Calculated properties

| Crystal | Symmetry | Case | Method | Remark | Result |
|---|---|---|---|---|---|
| CaMgLaAg | P4mm | - | HSE | - | N(E) within ~0.2 eV of E_F 0.598 states/eV per atom; VRH shear modulus G 17.56 GPa; Young's modulus (Voigt–Reuss–Hill average) 44.84 GPa; second-order elastic constant C11 46.98 GPa; second-order elastic constant C12 29.43 GPa; second-order elastic constant C13 24.62 GPa |
| Rh2AlSi2 | P-3m1 | - | GGA-PBEsol | - | N(E) within ~0.2 eV of E_F 0.227 states/eV per atom; VRH shear modulus G 63.16 GPa; Young's modulus (Voigt–Reuss–Hill average) 169.9 GPa; second-order elastic constant C11 263.7 GPa; second-order elastic constant C12 105.5 GPa; second-order elastic constant C13 143.4 GPa |
| Cs2AuCdI | P4/nmm | at 6 GPa | GGA-PBEsol | doubtful | N(E) within ~0.2 eV of E_F 0.175 states/eV per atom |
| Sc₃SnO | Pm-3m | - | vdW-DF3-opt2 | - | N(E) within ~0.2 eV of E_F 0.972 states/eV per atom; VRH shear modulus G 35.88 GPa; Young's modulus (Voigt–Reuss–Hill average) 96.81 GPa; second-order elastic constant C11 141.6 GPa; second-order elastic constant C12 89.37 GPa; second-order elastic constant C44 44.39 GPa |
| NiCo2Al3 | P4/mmm | - | HSE12s | - | N(E) within ~0.2 eV of E_F 0.217 states/eV per atom |
| LaCaNi4In2 | P-6m2 | - | r2SCAN+rVV10+SOC | - | N(E) within ~0.2 eV of E_F 0.624 states/eV per atom |
| NiAu2In | P4/mmm | on the lattice of PdAu2In | HSE | - | N(E) within ~0.2 eV of E_F 0.303 states/eV per atom; spin polarization ratio near the Fermi energy 9.51 %; maximum local spin moment 0.404 Bohr magnetons |
| SrCu₅ | F-43m | - | r2SCAN+SOC | - | N(E) within ~0.2 eV of E_F 0.559 states/eV per atom |